| Crystal | Space group | Case | experimental value | Theory | Remark | Result |
|---|---|---|---|---|---|---|
| tetragonal CdZn4STe4 | I-4 | - | - | HSE06 hybrid DFT | - | formation energy from the elements -0.7 eV per atom |
| InGeBi | Cm | - | - | DFT (PBEsol) | - | lattice constant a 4.920 Å; b 4.912 Å; c-axis lattice parameter 6.675 Å; density ρ 8.777 g/cm^3; mean NN distance 3.075 Å; average distance d_avg from Ge to the 12 nearest atoms 3.216 Å |
| tetragonal NiPt5Fe2 | I4/mmm | biaxial ε_∥ = -3.6%, (001) plane | - | PBEsol+SOC | - | DOS within ~0.2 eV of E_F 1.069 states/eV per atom; largest atomic spin magnetic moment 3.080 μ_B; maximum absolute local orbital moment 0.081 μ_B |
| tetragonal MgTiGa2 | P4/mmm | - | - | mTASK | - | DOS within ~0.2 eV of E_F 0.319 states/eV per atom; average v_F 6.015 10⁵ m/s |
| Ba4Mg2Sb3As | Cm | - | - | DFT (PBEsol) | doubtful | relative permittivity ε_r (electronic contribution, averaged over directions) 10.44; directionally averaged long-wavelength refractive index 3.231 |
| orthorhombic ScTaN2O | Pmc21 | constrained to the YTaN2O lattice | - | HSE06 hybrid DFT | - | calculated minimum direct band gap 2.801 eV |
| orthorhombic CaPd3Au2 | Cmmm | - | - | MACE-MPA-0 (machine-learned potential) | - | volume 20 Å³ per atom |
| cubic Mo6SnGe | Pm-3 | - | - | DFT (PBEsol) | - | DOS within ~0.4 eV of E_F 0.527 states/eV per atom; Voigt–Reuss–Hill shear modulus 117.8 GPa; polycrystalline Young's modulus (Hill) 304.3 GPa; max. Γ phonon freq. (computed cell) 255.5 1/cm; mixing energy relative to Mo3Ge and Mo3Sn in the Pm-3n structure 18.08 meV per atom; VRH Poisson's ratio 0.292 |
| MoPt | P4/mmm | - | - | r2SCAN+SOC | - | DOS within ~0.2 eV of E_F 0.783 states/eV per atom |
| hexagonal ZnNi2Cu3 | P6/mmm | constrained to the MgNi2Cu3 lattice | - | AM05 | - | DOS within ~0.2 eV of E_F 0.510 states/eV per atom; largest atomic spin magnetic moment 0.000 μ_B |
| rhombohedral GeSi7C8 | R3m | - | - | r2SCAN meta-GGA | - | density ρ 3.602 g/cm^3; mean NN distance 1.890 Å; lattice constant a 3.098 Å; c-axis lattice parameter 60.80 Å; Ge-site bond length averaged over the 4 nearest neighbours 1.939 Å |
| hexagonal AlAgZn | P-6m2 | - | - | DFT (PBEsol) | - | formation energy from the elements 0.1 eV per atom |
| tetragonal TiNi6In | P4/mmm | - | - | DFT-LDA | - | DOS within ~0.2 eV of E_F 0.777 states/eV per atom |
| cubic MnAl | Pm-3m | under biaxial strain of +2% in the (111) plane, other dimensions fixed | unstrained MnAl (τ, P4/mmm): ordered moment = 1.94 μB (for Mn) | r2SCAN meta-GGA | - | DOS within ~0.2 eV of E_F 0.502 states/eV per atom; average v_F 5.489 10⁵ m/s; spin polarisation near the Fermi level -46.43 %; largest atomic spin magnetic moment 3.489 μ_B; E_strained − E_unstrained 10.38 meV per atom; average in-plane normal stress (+ tensile, − compressive) 5.695 GPa |
| tetragonal CaZnGa2Al | I-4m2 | - | - | HSE06 hybrid DFT | without LO-TO splitting | top zone-centre optical mode 273 1/cm |
| WNb4 | C2/m | - | - | HSE03 | - | volume 17 Å³ per atom |